DFT results

a-InGaZnO4 at a low density of 5.24 g/cm³, Ga atom (bonded to 5 O; 3.59 Å from the defect) at interstitial H (charge -1; as a hydroxyl; nearest metals Zn at 2.4 Å, In at 2.7 Å, Zn at 2.8 Å, In at 2.9 Å and In at 2.9 Å) by r²SCAN (remark: such values missed their lab check; a learned potential made the glass; it may ionize in a larger cell; metals trap two of the electrons, and in HSE06 such forms are almost never as stable as charge +1) => ⁷¹Ga C_Q 12.9 MHz, quadrupole asymmetry parameter η 0.79